{"formula": "(10-10) hexagonal GdZnGa surface", "sg": "P63/mmc", "case": "ZnGa termination above 2 Gd", "xc": "DFT (r2SCAN)", "vacuum work function [eV]": 4.70}
{"formula": "AlB2-type zirconium diboride", "case": "dilute oxygen substituting for boron", "xc": "DFT (r2SCAN)", "remark": "with a chemical potential of -1.59 eV for the replaced atom", "solution energy relative to the elemental solute [eV]": -0.11}
{"formula": "(101) orthorhombic ErAsTe surface", "sg": "Pnma", "case": "ErTe termination above Te, from the bulk band edges", "xc": "DFT (r2SCAN)", "remark": "4f levels left out", "E_vac − E_CBM [eV]": 3.88}
{"formula": "monoclinic CaZrSi2O7", "sg": "C2", "case": "calcium-on-zirconium antisite defect, in the growth regime where the defect forms most readily", "xc": "r2SCAN with HSE06 band edges", "energy of formation for net charge -1 with the electron chemical potential at the VBM [eV]": 5.29, "energy of formation for net charge -2 with the electron chemical potential at the VBM [eV]": 7.58}
{"formula": "FeB-type titanium monosilicide", "sg": "Pnma", "case": "dilute-limit Ni incorporation", "xc": "DFT (r2SCAN)", "remark": "it replaces Si", "heat of solution ΔH_sol at the solubility limit [eV]": 1.32, "volume change of the host lattice [Å³ per solute atom]": 0.0}
{"formula": "(101) tetragonal BaMg2F6 surface", "sg": "P4/mmm", "case": "a half-occupied layer of F termination above F and MgF", "xc": "DFT (r2SCAN)", "change in distance of the outermost F atoms from the slab midplane on relaxation [angstrom]": -0.15}
{"formula": "(001) orthorhombic La2PdPtZn4 surface", "sg": "Amm2", "case": "La termination above 2 Zn and Pd and, on the other side, La termination above 2 Zn and Pt", "xc": "DFT (r2SCAN)", "mean surface energy γ [J m-2]": 1.05, "half the trace of the mean surface stress tensor (tensile positive) [N/m]": 1.2}
{"formula": "silicon (Si)", "case": "substitutional tellurium atom paired with a substitutional indium atom", "xc": "hybrid DFT (HSE06)", "binding energy of the complex (In_Si[-1] + Te_Si[+2] -> (In_Si–Te_Si)[+1], energy cost of separating the pair) [eV]": 1.35, "binding energy of the complex (In_Si[-1] + Te_Si[+1] -> (In_Si–Te_Si)[0], energy cost of separating the pair) [eV]": 1.02}
{"formula": "(001) tetragonal cobalt(II) selenide surface", "sg": "P4/nmm", "case": "Se termination above 2 Co", "xc": "r2SCAN+rVV10", "vacuum work function [eV]": 4.78}
{"formula": "orthorhombic Mg3Nb2O8", "sg": "Cmce", "case": "oxygen self-interstitial", "xc": "r2SCAN with HSE06 band edges", "E(+1/+2) - E_VBM [eV]": 0.86, "E_CBM - E(+1/+2) [eV]": 5.25, "E(0/+1) - E_VBM [eV]": 2.29, "E_CBM - E(0/+1) [eV]": 3.82, "E(-1/0) - E_VBM [eV]": 3.03, "E_CBM - E(-1/0) [eV]": 3.08}
{"formula": "Ca5SeS4", "sg": "C2/m", "case": "Li on Ca's site, site 4i at 0.4 0 0.6, in the growth that favours it most", "xc": "r2SCAN with HSE06 band edges", "remark": "further charges may be stable", "energy of formation for net charge +1 with the electron chemical potential at the VBM [eV]": 1.77, "energy of formation for net charge 0 with the electron chemical potential at the VBM [eV]": 1.21, "energy of formation for net charge -1 with the electron chemical potential at the VBM [eV]": 1.78}
{"formula": "(101) orthorhombic Ba2MnS3 surface", "sg": "Pnma", "case": "Ba termination above 2 S and BaS", "xc": "r2SCAN+rVV10", "change in distance of the outermost Ba atoms from the slab midplane on relaxation [angstrom]": -0.35}
{"formula": "(10-1) monoclinic Au3F8 surface", "sg": "P21/c", "case": "F termination above AuF2, F and Au", "xc": "r2SCAN+rVV10", "sphere-integrated magnetisation of the outermost gold atoms [μB]": 0.02}
{"formula": "(110) orthorhombic LaFe2Al8 surface", "sg": "Pbam", "case": "a half-occupied layer of Al termination above Al", "xc": "DFT (r2SCAN)", "sphere-integrated magnetisation of the outermost iron atoms [μB]": 2.23}
{"formula": "triclinic Na2Ba2UO2S4", "sg": "P-1", "case": "oxygen-on-sulfur antisite defect, 2i site, fractional coordinates 0.1, 0.2, 0.62, growth regime where this defect forms most readily", "xc": "r2SCAN with HSE06 band edges", "defect formation enthalpy with the Fermi energy at midgap [eV]": 0.46}
{"formula": "tetragonal KNaSmTaO5", "sg": "P4/nmm", "case": "hydrogen interstitial, in the growth regime where the defect forms most readily", "xc": "r2SCAN with HSE06 band edges", "defect formation enthalpy with the Fermi energy at midgap [eV]": 0.84}